DFT results

- SrPd₂GaSi [P4/nmm]: DFT-PBEsol D(E) averaged from about 0.4 eV below to about 0.4 eV above EF 0.568 states/eV per atom